Calculated properties

Q: What does r2SCAN+rVV10 give for polar Pca2₁ Hf<sub>0.5</sub>Zr<sub>0.5</sub>O<sub>2</sub> containing Cd on 6.25% of cation sites together with compensating O-site vacancies on 3.12% of O sites (unstressed, disorder represented by a single Hf<sub>15</sub>Zr<sub>15</sub>Cd<sub>2</sub>O<sub>62</sub> quasirandom cell)?
A: The average Bader charge of Cd is 1.32 e, the average Bader charge of Hf is 2.72 e, the average Bader charge of Zr is 2.68 e and the average Bader charge of O is -1.35 e.

Q: What does r2SCAN+rVV10 give for polar Pca2₁ HfO<sub>2</sub> containing Cd on 9.38% of cation sites together with compensating O-site vacancies on 4.69% of O sites (unstressed, disorder represented by a single Hf<sub>29</sub>Cd<sub>3</sub>O<sub>61</sub> quasirandom cell)?
A: The average Bader charge of Cd is 1.32 e, the average Bader charge of Hf is 2.72 e and the average Bader charge of O is -1.36 e.